First-principles data

PW91 predicts that InBPSb (space group R3m) (at 3 GPa) has a theoretical band gap E_g of 0.41 eV. GGA-PBE gives Pb2HfSnO6 (space group P4/mmm) a volume per atom of 14.2 Å³/atom. r²SCAN gives Lu2YSc3O9 (space group P3m1) a CBM effective mass of 1.38 m_0. r²SCAN gives Ti2NbMoC4 (space group P2/m) a formation enthalpy of -0.74 eV/atom. LDA gives CPb2 (space group Imma) (remark: doubtful) an electronic DOS in a window of about ±0.2 eV centered on the Fermi energy of 0.413 states/eV per atom. MACE-MPA-0+D3(BJ) (machine-learned potential) gives YSc4N5 (space group R-3m) (uniaxially strained by -0.5% along [0001]) a strain energy of 0.366 meV/atom and a σ_uniaxial (tensile > 0) of -1.984 GPa. GGA-PBEsol gives Ti6Ni7Ga16 (space group Fm-3m) (at 1.5 GPa) an a-axis length of 11.67 Å, a density of 7.579 g/cc, an average nearest-neighbor distance ⟨d_NN⟩ of 2.463 Å, a minimum first-shell distance around Ni of 2.403 Å, a longest Ni–X distance (X = first-shell neighbor) of 2.542 Å and a ΔV/V_0 of -1.050 %. r²SCAN gives NbZrTi2Si8 (space group Amm2) a theoretical band gap E_g of 0.00 eV.